{"formula": "Nd2CoMnO6", "sg": "P21/c", "case": "(10-1) surface, ending in O over O and O, from the bulk band edges", "xc": "r²SCAN+U", "remark": "4f levels left out", "VBM depth below vacuum [eV]": 5.69}
{"formula": "PrV2Al20", "sg": "Fd-3m", "case": "(111) surface, ending in Pr over 3 Al and, on the other side, ending in 3 Al over 3 Al and 6 Al", "xc": "r2SCAN", "γ_avg [J m-2]": 1.07, "mean surface stress (fxx + fyy)/2 (tension positive) [N/m]": 2.3}
{"formula": "Sn2TeSe6", "sg": "C2/m", "case": "Al at the Sn position, in the growth that favours it most", "xc": "r²SCAN+rVV10 with HSE06 band edges", "charge-state 0 formation energy (EF at the VB maximum) [eV]": 0.50, "charge-state -1 formation energy (EF at the VB maximum) [eV]": 0.51}
{"formula": "CaH2P2O7", "sg": "C2/c", "case": "Ca self-interstitial, in the growth that favours it most", "xc": "r²SCAN with HSE06 band edges", "remark": "further charges may be stable", "defect formation energy at mid-gap [eV]": 4.01}
{"formula": "Hf2ON2", "sg": "I4/mmm", "case": "N self-interstitial", "xc": "r²SCAN with HSE06 band edges", "remark": "further charges may be stable", "number of unpaired electrons per defect of charge +3": 0.00, "number of unpaired electrons per defect of charge +1": 0.00, "number of unpaired electrons per defect of charge 0": 1, "number of unpaired electrons per defect of charge -1": 0.00}
{"formula": "Pb2(SO4)F2", "sg": "C2/c", "case": "Tl on Pb's site, in the growth that favours it most", "xc": "r²SCAN with HSE06 band edges", "defect formation energy at mid-gap [eV]": -0.76}
{"formula": "Y2MnZnC (001)", "sg": "P4/mmm", "case": "terminated by half a layer of MnZn, with Y2C beneath", "xc": "r2SCAN", "mean in-plane tensile surface stress [N/m]": 0.8}
{"formula": "KSrCoH6", "sg": "F-43m", "case": "K self-interstitial", "xc": "r²SCAN with HSE06 band edges", "E(+/0) - E_VBM [eV]": 4.17, "E_CBM - E(+/0) [eV]": 0.20}